formula & symmetry & theory & remark & energy of mixing from AuRhS2 and AuAlS2 in the R-3m structure [meV/atom] \\
\hline
Au3AlRh2S6 & C2/m & HSE & doubtful: it includes the strain energy of another functional's geometry & -27.34 \\